Computed values

At the DFT-HSE06 level, Ca3ZnO4 in P63mc shows a computed minimum direct band gap of 3.87 eV.
According to DFT-HSE06, Ag2HgGeTeS3 in Cm has a computed minimum direct band gap of 0.88 eV.